First-principles data

| crystal | space group | system | theory | result |
|---|---|---|---|---|
| Ca3Cu8Ga3 | P-1 | neutral Ca vacancy (4-fold site), 28-atom cell | HSE06 | DOS near E_F (about ±0.4 eV) 0.336 states/eV per atom |
| RbCaVI6 | P312 | - | HSE06 | net magnetization 0.22 Bohr magnetons per atom |